Computed values

[r2SCAN] Li2MgMnF6 [R3], Pt substituting for Li (site 1 of 2), 1 in 8: a-axis length = 5.214 Å, lattice constant c = 13.87 Å, ⟨d⟩ from the doped site to its 3 NNs = 2.259 Å, relative change in mean atomic volume = 4.335 %
[r2SCAN] Ir3Zn2 [R-3m], Hg substituting for Zn (Hg(Zn)), 1 in 14: a-axis length = 2.751 Å, lattice constant c = 32.23 Å, ⟨d⟩ from the doped site to its 12 NNs = 2.765 Å, relative change in mean atomic volume = 1.292 %
[r2SCAN] CdGa4Sb4Se [Cm], As substituting for Se (As(Se)), 1 in 4: a-axis length = 7.525 Å, b = 4.317 Å, lattice constant c = 17.90 Å, ⟨d⟩ from the doped site to its 4 NNs = 2.530 Å, relative change in mean atomic volume = -0.240 %
[r2SCAN] Li2PbGeCl6 [R3], Ni substituting for Li (Ni(Li)) (site 1 of 2), 1 in 6: a-axis length = 6.872 Å, lattice constant c = 18.03 Å, ⟨d⟩ from the doped site to its 6 NNs = 2.504 Å, relative change in mean atomic volume = -1.018 %